With r2SCAN meta-GGA, we obtain for SnSiO₄(0 1 0) surface [Pc, monoclinic] (5.3 Å film) (remark: doubtful: it includes the strain energy of another functional's geometry) a surface energy of 0.71 J/m2.
Calculations on HfSnO₄(0 1 0) surface [Cmmm, orthorhombic] (13.8 Å film) with DFT (PBE) yield a surface energy of 1.09 J/m2.
With AM05, we obtain for rock salt magnesium sulphide(0 0 1) surface (12.9 Å film) a surface energy of 0.50 J/m2.
Calculations on the (110) surface of W5Re2 [C2/m] (12.9 Å film) with EAM (force field) yield a surface energy of 2.62 J/m2.
With rev-vdW-DF2, we obtain for the (010) surface of Nb2As3P [Cm] (10.0 Å film) (remark: doubtful: it includes the strain energy of another functional's geometry) a surface energy of 1.86 J/m2.
With r2SCAN meta-GGA, we obtain for WSiGe(0 1 0) surface [Pmmn, orthorhombic] (4.0 Å film) (remark: doubtful: it includes the strain energy of another functional's geometry) a surface energy of 2.00 J/m2.
Calculations on RuNi₃(1 0 0) surface [Pmmn, orthorhombic] (8.2 Å film) with DFT (PBE) (remark: doubtful: it includes the strain energy of another functional's geometry) yield a surface energy of 1.93 J/m2.
With DFT (PBEsol), we obtain for the (10-10) surface of hcp Ru [P63/mmc] (7.1 Å film) (remark: doubtful: it includes the strain energy of another functional's geometry) a surface energy of 3.34 J/m2.
With DFT (PBEsol), we obtain for Ag₃Al(1 0 0) surface [Pmmn, orthorhombic] (9.2 Å film) a surface energy of 1.05 J/m2.
Calculations on YAl₂N₃(1 0 0) surface [P2₁/m, monoclinic] (11.1 Å film) with SevenNet-l3i5+D3(BJ) (machine-learned potential) yield a surface energy of 2.97 J/m2.
Calculations on the (010) surface of baddeleyite-type TiO2 [P21/c] (9.7 Å film) with RPBE (remark: doubtful: it includes the strain energy of another functional's geometry) yield a surface energy of 1.87 J/m2. Measurements on TiO2 (rutile, P42/mnm) find a mean surface energy of 2.2 J/m² (surface enthalpy).
With DFT (PBE), we obtain for the (0001) surface of dhcp Al [P63/mmc] (4.7 Å film) a surface energy of 0.75 J/m2. In the lab, Al (Fm-3m) shows a mean surface energy of 1.08 J/m² (at the melting point).
With r2SCAN meta-GGA, we obtain for TiRuO₄(0 1 0) surface [Cmmm, orthorhombic] (6.6 Å film) a surface energy of 0.63 J/m2.
With LAK, we obtain for the (010) surface of K2AgTaS4 [Fddd] (10.1 Å film) (remark: doubtful: it includes the strain energy of another functional's geometry) a surface energy of 0.27 J/m2.
Calculations on MoCo₂B₄(0 0 1) surface [Immm, orthorhombic] (12.4 Å film) with DFT (PBEsol) yield a surface energy of 2.67 J/m2.
Calculations on hexagonal dilithium peroxide(11-20) surface [P6₃/mmc, hexagonal] (7.9 Å film) with PW91 (remark: doubtful: it includes the strain energy of another functional's geometry) yield a surface energy of 1.01 J/m2.
Calculations on W₃MoSi₈(0 1 0) surface [Cmmm, orthorhombic] (7.9 Å film) with DFT (PBE) yield a surface energy of 2.38 J/m2.
Calculations on PbGeSSe(1 0 0) surface [Pmn2₁, orthorhombic] (10.2 Å film) with DFT (PBEsol) yield a surface energy of 0.38 J/m2.
Calculations on δ1-molybdenum mononitride(11-20) surface (8.6 Å film) with DFT (PBE) yield a surface energy of 1.85 J/m2.
With DFT (PBE), we obtain for NbW(1 0 0) surface [Cmmm, orthorhombic] (11.2 Å film) (remark: doubtful: it includes the strain energy of another functional's geometry) a surface energy of 3.34 J/m2.
Calculations on the (100) surface of InGaAlN3 [P21] (4.9 Å film) with DFT (PBEsol) yield a surface energy of 1.79 J/m2.
With DFT (PBEsol), we obtain for Ca₃Au(1 0 0) surface [Pnma, orthorhombic] (7.8 Å film) a surface energy of 0.58 J/m2.
Calculations on the (11-20) surface of In3GaN3As [P3m1] (5.4 Å film) with PET-OMat-S (machine-learned potential) yield a surface energy of 0.64 J/m2.
Calculations on a (0001) slab of aluminium sulphide (Al₂S₃) [R-3c, rhombohedral] (5.4 Å film) with PET-OMat-S (machine-learned potential) yield a surface energy of 0.36 J/m2.